First-principles data

Compound & Case & Theory & Remark & Result \\
\hline
Si(001)–SiO$_2$ interface model 3 & added B atom (bonded to 3 Si at 1.95 to 2.01 Å; 1.1 Å into the Si from the interface) at a Si dangling bond (backed by three Si, a centre of the Pb family) with B in place of the Si (charge -1; spin moment 1 μB; 1.1 Å into the Si from the interface) in a stack & r²SCAN ΔSCF on HSE06 geometries & atoms' shifts narrowly missed their lab check; one small model of the interface; the mean of any spin-split line & B 1s peak position in binding energy (zero at the Si VBM, one-point experimental calibration) 186.55 eV \\
OH-terminated α-cristobalite SiO$_2$(101) bearing 4.9 single Si–OH groups per square nanometer & B atom (in a molecule with no bond to the surface; bonded to 3 N) of intact adsorbed B(NMe2)3, coverage 0.61 per nm² & r²SCAN ΔSCF on r²SCAN+rVV10 geometries & its lab check passed, but had no case like this & binding energy E$_b$ of the boron 1s level with respect to the vacuum level of the surface without adsorbates (calibrated to one measured line) 196.15 eV \\
bare monoclinic HfO2(001) & B atom (bonded to 3 Cl, and to O of the surface) of intact adsorbed BCl3, coverage 0.95 per nm² & HSE06 ΔSCF on r²SCAN+rVV10 geometries & its lab check passed, but had no case like this; the surface is metastable, as it has a lower form; at best metastable, as a reacted form is lower; a bond of the surface opens & binding energy E$_b$ of the boron 1s level with respect to the vacuum level of the surface without adsorbates (calibrated to one measured line) 198.66 eV \\
AlN(0001), with three F for every four top Al atoms & B atom (bonded to 3 Cl, and to F of the surface) of intact adsorbed BCl3, coverage 1.00 per nm² & HSE06 ΔSCF on r²SCAN+rVV10 geometries & its lab check passed, but had no case like this; the slab has an unscreened polarization field; the slab's own field lowers the top's lines by roughly 0.55 eV against the substrate's; a bond of the surface opens & binding energy E$_b$ of the boron 1s level with respect to the vacuum level of the surface without adsorbates (calibrated to one measured line) 200.46 eV \\